Simulation summary

Compound	System	Theory	Remark	Result
Si(001)-(2×1)-H surface	reaction SiHSiH3(g) + H* → SiH2(SiH3)* (insertion in a surface bond) at a surface Si atom, 2.36 nm² cell	rev-vdW-DF2//r2SCAN+rVV10	not checked against measurements; a structure isn't fully relaxed	reaction energy (from the separated reactants to the product) -2.81 eV
step H2* + Cl* → HCl* + H* on the (111) facet of Rh	-	harmonic transition-state theory on rev-vdW-DF2	this method missed its lab check on barriers; only an estimate, as no saddle converged	log10 of the forward rate constant in s⁻¹ (200 °C, per site at unit coverages) -1.7; log10 of the forward rate constant in s⁻¹ (300 °C, per site at unit coverages) 0.9; log10 of the forward rate constant in s⁻¹ (400 °C, per site at unit coverages) 2.6; log10 of the backward rate constant in s⁻¹ (300 °C, per site at unit coverages) 8.2
reaction Ru(C6H6)(chd)* → Ru(C6H6)* + chd* on Ru/Si-terminated CsCl-type RuSi(110)	chd: 1,3-cyclohexadiene	harmonic transition-state theory on RPBE//rev-vdW-DF2	only an estimate, as no saddle converged; the reactant is unbound in this method, so this means little	log10 of the forward rate constant in s⁻¹ (200 °C) -19.7; log10 of the forward rate constant in s⁻¹ (300 °C) -13.8; log10 of the forward rate constant in s⁻¹ (400 °C) -9.7
the gas-phase dissociative ionization e⁻ + SnH(CF3) → Sn(CF3)⁺ + H + 2 e⁻	-	r2SCAN-D4//ωB97X-D3(BJ)	not checked against measurements	thermochemical threshold energy at 0 K 10.33 eV
amorphous-phase InGaZnO4	Ga atom (bonded to 5 O; 3.39 Å from the defect) at interstitial H (charge -1; as H on metal; nearest metals Ga at 1.7 Å, Zn at 1.7 Å, Ga at 3.0 Å, In at 3.3 Å and Ga at 3.4 Å)	DFT-r2SCAN	such values missed their lab check; a learned potential made the glass; the structure isn't a minimum in HSE06; usually not the lowest form at this charge	quadrupole coupling C_Q of ⁷¹Ga 25.1 MHz; field-gradient asymmetry η 0.21
clean CoSi2(111) surface with Si–Co–Si trilayer termination	F atom (bonded to C; F-C 1.34 Å; one of 2 alike) of intact adsorbed hexafluorobutadiene, coverage 0.91 per nm²	RPBE ΔSCF on r2SCAN+rVV10 geometries	its lab check passed, but had no case like this; at best metastable, as a reacted form is lower	core-level F 1s binding energy (from the Fermi level, calibrated to one measured line) 686.42 eV
gaseous MgH(OH)	name: hydrido(hydroxo)magnesium	binary-encounter-Bethe (BEB) theory on Hartree-Fock orbitals with an ωB97M-V threshold	not checked against measurements	total electron-impact ionization cross section at 12 eV 0.252 Å²; total electron-impact ionization cross section at 15 eV 1.14 Å²; total electron-impact ionization cross section at 20 eV 2.38 Å²; total electron-impact ionization cross section at 30 eV 3.87 Å²; total electron-impact ionization cross section at 50 eV 4.87 Å²; total electron-impact ionization cross section at 70 eV 5.00 Å²
Si-O bond-breaking step in wet etching of SiO2 (modeled by the SiF3-OSi(OH)2F cluster) by liquid water	3 further explicit waters, in pure water, associative path	PBE0-D3(BJ)/SMD//B3LYP-D4	this method missed its lab check	Gibbs energy barrier at 25 °C (largest rise from the reactants or any minimum reached first) 25.3 kJ/mol; log10 of the Eyring rate per bond in s⁻¹ (25 °C, in pure water) 8.4